Calculated properties

LAK on r²SCAN geometries gives B-doped InGaZnO₄ (R3m, 6.25% of In sites, 7.7×10²⁰ cm⁻³) (separate Ga and Zn layers, neutral dopants (periodic supercell), pristine r2SCAN lattice, site symmetry 3m, spin-orbit coupling excluded) (remark: not checked against measurements; another form is close in energy, and other methods may prefer it) a VBM shift upon doping, with host-core alignment of 0.019 eV, a spectral weight retained by the valence band edge of 97 %, a fraction of the valence band edge state on boron of 0.0 %, an E_C(doped) − E_C(undoped) with the host cores aligned of -0.016 eV, a CBM spectral weight of 97 % and a proportion of the CBM wavefunction residing on B of 0.4 %.

r²SCAN+rVV10 on rescaled rev-vdW-DF2 geometries predicts that subsurface H migration toward the (0001) surface of Ti (hydrogen at 1.9 atoms per nm², moving from its lowest energy minimum at depths of 2.15 to 4.3 Å to its lowest at depths up to 2.15 Å) (remark: the same calculation in rev-vdW-DF2 missed its lab check; magnetic, but relaxed without spin) has an effective barrier for the overall process, ZPE not included of 0.54 eV.

hybrid DFT (HSE06) gives the Pd(Bi) defect in BiSbTe₃ (No. 10) (ordered compound, μ_i set to the pure elements) (remark: an unsure finite-size correction; a hybrid suits this metal reservoir poorly; not checked against measurements) an energy of defect formation with the Fermi level at the gap centre of 0.28 eV, a favoured charge state with the Fermi energy at the middle of the band gap of -1 e, a formation energy at the VBM for charge state 0 of 0.48 eV, a formation energy at the VBM for charge state -1 of 0.60 eV and a formation energy at the VBM for charge state -3 of 1.41 eV.

DFT (r2SCAN) predicts that monoclinic (P21/c) HfO₂ with La on 12.5% of the cation sites and compensating vacancies on 3.12% of the O sites, with the dopants clustered on neighbouring sites (variable-cell relaxation to zero stress, Hf₂₈La₄O₆₂ supercell) (remark: not checked against measurements; the polar phase is strongly distorted) has a total energy relative to the ferroelectric orthorhombic phase (Pca21) of -18.9 meV per formula unit.

r²SCAN+rVV10 predicts that the band of the O-H stretch of hydrogen-bonded OH bonded to Si (the lower in wavenumber of 2 such; one mode per cell) at the reacting site before the step Zr-O-H* + HfCl4 → Zr-O-HfCl3* + HCl (earlier: ZrCl4 binds at O-H and loses Cl as HCl, then H2O replaces the grafted group's Cl with OH, releasing HCl (three times)) on hydroxylated α-cristobalite SiO₂(101) (single silanols, 4.9 OH/nm²) (simulation cell of 1.6 nm²) has a mean length of the bonds involved in the stretch of 0.984 Å, a Cartesian spring constant between the bonded atoms along the internuclear axis of 39.1 eV/Å² and a H···O H-bond distance of 1.77 Å.

PBEsol ΔSCF on r²SCAN+rVV10 geometries gives a surface O atom (bonded to H and Zr, and to Zr of the adsorbate; 0.2 Å above the adsorbate-free surface's top heavy atom) beside intact adsorbed Zr(NMe2)4 on hydroxylated monoclinic ZrO2(-111), with 4.5 bridging OH per nm² (coverage 0.75 per nm²) (remark: its lab check passed, but had no case like this; a bond of the surface opens) an O 1s binding energy (referenced to the vacuum level of the adsorbate-free surface, calibrated to one measured line) of 536.30 eV and an O 1s BE shift from the substrate signal of 1.47 eV.

rev-vdW-DF2 gives the reaction Sc(Me-amd)Cp2(g) + 1/2 Si2H6(g) → ScSi(s) + 5/2 CpH(g) + 3/2 HCN(g) + 11/4 H2(g) + 1/4 N2(g) (Me-amd: N,N'-dimethylacetamidinate) (remark: this method missed its lab check, putting depositions too far uphill) a ΔE_rxn (electronic) of 5.80 eV, a Gibbs free energy of reaction at 200 °C and 1 bar partial pressure of each gas of 1.66 eV, a Gibbs free energy of reaction at 300 °C and 1 bar partial pressure of each gas of 0.93 eV and a Gibbs free energy of reaction at 400 °C and 1 bar partial pressure of each gas of 0.19 eV.

RPBE//rev-vdW-DF2 predicts that the loss of one H atom from adsorbed Si₂H₆ to the Mo(110) surface, leaving SiH₃SiH₂* and H*, at an iodine precoverage of 6.2 atoms per nm² (A = 1.12 nm²) (remark: it may split as it lands; the saddle is mainly another motion than the bond's breaking; a reactant or product has no intact minimum; the reactant is unbound in this method, so this means little) has a forward barrier E_a,fwd, referenced to the adsorbed reactant of 0.67 eV.

DFT-PBEsol predicts that the band of the bend of SiH bonded to two Ge and Si (2 modes per cell) at the reacting site after the step PH3(g) → PH2* + H* (at the two atoms of one dimer (bare Si and bare Si)) on clean Si₀.₂₅Ge₀.₇₅(001) with the 2×1 reconstruction (simulation cell of 2.5 nm²) (remark: the product may have lower forms) has an intensity-weighted mean harmonic frequency of 576 cm-1.

LAK on r²SCAN geometries gives a Zn atom (bonded to 4 O; 3.28 Å from the defect) at an O vacancy with one H 3.9 Å away (charge -1; as H on metal; the missing O was bonded to 3 Ga; the metals nearest to the vacant site are Ga at 1.3 Å, Ga at 1.5 Å, Zn at 1.8 Å, Zn at 3.2 Å and Zn at 3.3 Å) in amorphous Ga-Zn-O with Ga:Zn = 1:1 (remark: such values missed their lab check; a learned potential made the glass; metals trap two of the electrons) a ⁶⁷Zn NMR quadrupolar coupling parameter C_Q of 25.1 MHz.

r²SCAN molecular dynamics predicts that the recoil ejection of F from the surface of Si(110) with singly terminated top-layer atoms (4.8 per nm² carrying F instead of H, any others keeping H) (7.096 eV primary knock-on atom F, 0.01 Å deeper than the outermost atom, 1 F–Si bond to the slab, directed along the normal toward vacuum, 1.25 nm² cell, 0 K, one simulation) has an outward z-displacement of F at time 6.57 fs of 0.54 Å, an outward z-displacement of F at time 14.18 fs of 1.06 Å, an outward z-displacement of F at time 23.05 fs of 1.57 Å, an outward z-displacement of F at time 33.55 fs of 2.04 Å, an outward z-displacement of F at time 47.05 fs of 2.53 Å and an outward z-displacement of F at time 63.55 fs of 3.03 Å.

r²SCAN+rVV10//rev-vdW-DF2 predicts that C₂H₂(a) → CHC(a) + H(a) on the Al-terminated (101̄1) face of Ni₂Al₃ (remark: not checked against measurements) has a reaction energy E_rxn, non-interacting separate adsorbates of 0.63 eV.

r²SCAN+rVV10 predicts that rocksalt MgO with 2 Hf_Mg and 2 V_Mg per 16 f.u. (lowest-energy configuration found, relaxed to zero stress, space group C2/m) (remark: not checked against measurements) has an effective number of nearest neighbors around Hf of 5.6, a largest Hf displacement magnitude u_max from ideal positions of 0.21 Å and a largest O displacement magnitude u_max from ideal positions of 0.21 Å.

DD-RSH-CAM gives the As(Al) defect in GaAlSb₂ (No. 115) (ordered alloy) a lowest stable charge state of 0.00 e.

HSE06 on r²SCAN geometries predicts that an O atom (bonded to 1 In and 2 Ga; 2.73 Å from the defect) at an O vacancy holding two H (charge +2; as one H on metal and a hydroxyl; the missing O was bonded to 1 In and 2 Ga; nearest metals Ga at 1.8 Å, Ga at 2.0 Å, In at 2.6 Å, In at 3.3 Å and In at 3.3 Å) in amorphous In-Ga oxide (In:Ga = 2:1) (remark: such values missed their lab check; a learned potential made the glass; includes a lasting rearrangement of the glass) has a ¹⁷O quadrupolar coupling constant C_Q of 5.63 MHz.

r²SCAN+rVV10 gives the reaction Ni* + 2 HCl(g) + 2 CO(g) → NiCl2(CO)2(g) + H2(g) at the added Ni atom (originally bonded to 3 Ni) on Ni(111) with an adatom (1.30 nm² cell) (remark: not checked against measurements) an overall reaction energy, normalized per atom removed of -2.25 eV.

PBEsol on r²SCAN geometries gives Au on Ta's site in Ta4N5 (I4/m) (rich limits set by the pure elements or spontaneous vacancies, ignoring other compounds) (remark: not checked against measurements) a defect formation energy of dissolved Au, Ta-rich chemical potentials, bulk Au reference of 6.76 eV and a defect formation energy of dissolved Au, N-rich chemical potentials, bulk Au reference of 3.92 eV.

hybrid DFT (HSE06) gives the F(O)-La(Hf) complex in HfZrO₄ (No. 7) (polar orthorhombic phase, Hf and Zr in alternate (001) planes, charge -1, spin 1/2, on the O site with 1 Hf and 2 Zr at a mean 2.11 Å, about C1 symmetry, nucleus: Hf with 7 O at 2.05 to 2.23 Å, 3.38 Å from the atom with the most spin) (remark: hardly checked against measurements for such a metal; the isotropic part lacks core polarization) a Hf-177 isotropic HFCC of 28.6 MHz and a ¹⁷⁷Hf anisotropic hyperfine parameter b (A∥ = a + 2b) of -0.84 MHz.

r²SCAN ΔSCF on r²SCAN+rVV10 geometries predicts that a Cl atom (in Cl4Ta; bonded to Ta, and to Rh of the surface; one of 3 alike) of the adsorbed product of the step TaCl5 → TaCl4* + Cl* on clean Rh(111) (at a coverage of 1.01/nm²) (remark: not checked against measurements; the product may have lower forms) has a ΔE_B(Cl 2p3/2) + Φ(adsorbate-free surface), relative to the average over 5 Cl bonded to Ta in gaseous TaCl₅ of -2.25 eV, an initial-state part of the Cl 2p3/2 shift (relative to Cl bonded to Ta in gaseous TaCl5, a mean over 5 such atoms, after adding the adsorbate-free surface's work function) of 0.28 eV and a final-state (screening) part of the Cl 2p3/2 shift (relative to Cl bonded to Ta in gaseous TaCl5, a mean over 5 such atoms, after adding the adsorbate-free surface's work function) of -2.53 eV.

HSE06 on r²SCAN geometries gives an In atom (with a share of the trapped electrons; neighbours O at 2.12, 2.15, 2.16, 2.22 and 2.52 Å; nearest metal Zn at 2.94 Å; 4.73 Å from the defect) at interstitial H (charge -1; as a hydroxyl; nearest metals In at 2.6 Å, In at 2.6 Å, In at 2.6 Å, Ga at 2.7 Å and Zn at 2.9 Å) in amorphous phase of In-Ga-Zn-O with 5:1:6 cation stoichiometry (remark: such values missed their lab check, which had only other elements; a learned potential made the glass; it may ionize in a larger cell; metals trap two of the electrons, and in HSE06 such forms are almost never as stable as charge +1; includes a lasting rearrangement of the glass) a quadrupole coupling constant C_Q of ¹¹⁵In of 240 MHz and an electric field gradient asymmetry parameter of 0.80.

r²SCAN ΔSCF on HSE06 geometries predicts that an added N atom (bonded to 1 H at 1.03 Å, 1 Ga at 1.92 Å, 1 Zn at 2.02 Å and 2 Al at 2.08 to 2.20 Å; 0.3 Å into the amorphous InGaZnO4 from the interface) at N on O's site with added H (charge 0; 0.7 Å into the amorphous InGaZnO4 from the interface) in a stack of amorphous InGaZnO₄ capped with amorphous Al₂O₃ (remark: atoms' shifts narrowly missed their lab check; one small model of the interface; includes a wider rearrangement of the stack) has a N 1s BE vs. amorphous InGaZnO₄ VBM (calibrated to one measured line) of 395.45 eV.

HSE06 on r²SCAN geometries predicts that an O atom (bonded to 4 In at 2.08 to 2.29 Å) in amorphous In-Zn-O with In:Zn = 5:1 (sample 7, generated by quenching, no defect introduced) (remark: such values missed their lab check; a learned potential made the glass) has a ¹⁷O quadrupolar coupling constant C_Q of 2.06 MHz.

DFT (r2SCAN) predicts that an O atom (bonded to 2 In and 2 Zn; 3.04 Å from the defect) at an O vacancy (charge 0; the missing O was bonded to 4 Zn; nearest metals Zn at 1.6 Å, Zn at 1.8 Å, Zn at 1.8 Å, Zn at 2.2 Å and Zn at 2.7 Å) in amorphous In-Zn oxide (In:Zn = 1:5) (remark: such values missed their lab check; a learned potential made the glass; it may ionize in a larger cell) has a ¹⁷O quadrupolar coupling constant C_Q of 2.44 MHz and an electric field gradient asymmetry parameter of 0.43.

DFT (r2SCAN) predicts that interstitial Co in alpha-Al2O3 (R-3c) (charge -1, atom: O with 3 Al at 1.84 to 1.90 Å and 1 Co at 1.85 Å, 1.9 Å from the defect) has a ground-state Bader charge of O of -1.57 e and a shift in the QTAIM atomic charge of O from its value in the defect-free crystal of 0.10 e.

r²SCAN+rVV10 predicts that polar orthorhombic (Pca21) HfO2 with Lu on 6.25% of the cation sites and compensating vacancies on 1.56% of the O sites ((001) film at -2% biaxial strain, one quasi-random Hf30Lu2O63 cell) has a Bader charge of Lu (average) of 2.20 e, a Bader charge of Hf (average) of 2.72 e and a Bader charge of O (average) of -1.37 e.

DFT (r2SCAN) predicts that an O atom (bonded to 2 In and 1 Ga; 3.95 Å from the defect) at interstitial H (charge -1; as H on metal; nearest metals Ga at 1.5 Å, In at 2.0 Å, In at 2.8 Å, Ga at 3.1 Å and In at 3.5 Å) in amorphous In-Ga-O with In:Ga = 1:1 (remark: not checked against measurements; a learned potential made the glass; usually not the lowest form at this charge; without the cell's charged background, about 0.2 eV higher per unit of positive charge; with the core hole its sign may differ) has an initial-state O 1s binding energy relative to the average for oxygen in the defect-free film of -0.40 eV and a defect-induced initial-state shift in the O 1s binding energy of the same atom of -0.28 eV.

harmonic transition-state theory on optB88-vdW//rev-vdW-DF2 gives the reaction Ru(PhEt)* → Ru(cyclo[C(CH2CH2)CHCHCHCHCH])* + H* on Ru(10-15) precovered with 13.3 O per nm² (1.35 nm² cell, PhEt: ethylbenzene) (remark: the same calculation in rev-vdW-DF2 missed its lab check on clean surfaces' barriers; the layer rearranges into a higher form than its reference, and a lower one may exist; the surface itself rearranges; the search may have missed a lower arrangement of the layer) a lg(k_rev/s⁻¹) at 300 °C, site-normalised, unit coverages of 3.0.

DFT (r2SCAN) predicts that a Ga atom (bonded to 4 O; 2.62 Å from the defect) (the lower in shift of 2 such) at interstitial H (charge -1; as H on metal; nearest metals Zn at 1.7 Å, Ga at 1.7 Å, Ga at 2.6 Å, Ga at 2.6 Å and Ga at 3.3 Å) in amorphous Ga-Zn-O with Ga:Zn = 5:1 (remark: not checked against measurements; a learned potential made the glass; usually not the lowest form at this charge; without the cell's charged background, about 0.2 eV higher per unit of positive charge; with the core hole its sign may differ) has an initial-state Ga 1s binding energy relative to the average for gallium in the defect-free film of -0.01 eV and a defect-induced initial-state shift in the Ga 1s binding energy of the same atom of -0.04 eV.

ωB97M-V/SMD//B3LYP-D4 gives the aqueous cleavage of the Ga-Sb bond of GaCl2(H2O)-SbH2 (a cluster model of GaSb) by acid hydrolysis with H3O⁺ (3 further explicit waters, etchant at 1 mol/L, hydrolysis) (remark: this method missed its lab check; the vibrations don't confirm a saddle; includes the metal's uptake of water; the metal may hold too few waters) an electronic energy ΔE of the second TS (rupture of the Ga–Sb bond) measured from the separated reactants of -10.7 kJ/mol.

HSE06 ΔSCF on r²SCAN geometries gives a Ga atom (with a share of the trapped electrons; neighbours O at 1.87, 1.88 and 1.94 Å; nearest metal Zn at 2.44 Å; 1.55 Å from the defect) at an O vacancy (charge 0; the missing O was bonded to 1 Ga and 3 Zn; nearest metals Ga at 1.5 Å, Zn at 1.6 Å, Zn at 2.7 Å, Zn at 2.8 Å and Zn at 3.1 Å) in amorphous Ga-Zn-O with Ga:Zn = 1:5 (remark: not checked against measurements; a learned potential made the glass) a Ga 2p BE shift vs. mean Ga BE of the defect-free film of -0.90 eV.

r²SCAN on r²SCAN+rVV10 geometries gives a surface Pt atom (bonded to 9 Pt, and to F of the adsorbate; 0.1 Å above the adsorbate-free surface's top heavy atom; one of 2 alike) beside reacted NF3 (split into FN (on Pt) and 2 × F (on Pt)) on clean Pt(111) (at a coverage of 0.94/nm²) (remark: other products may be lower) a Bader charge on Pt in the ground state of 0.31 e and a QTAIM charge of Pt in the presence of the core hole, including the hole's charge of 0.29 e.

r²SCAN+rVV10 gives a single Co adatom on Cu(100) with a quarter monolayer of C (remark: the added element's arrangement is assumed) an adatom–Cu bond length (shortest) at the lowest-barrier diffusion transition state of 2.40 Å, a height h at the TS of the most favorable hop, above the top atom of the clean surface of 1.19 Å, a Bader charge at the saddle point for the most favorable hop of 0.42 e and an absolute Hirshfeld spin moment of the adatom at the saddle point of the easiest hop of 2.06 μ_B.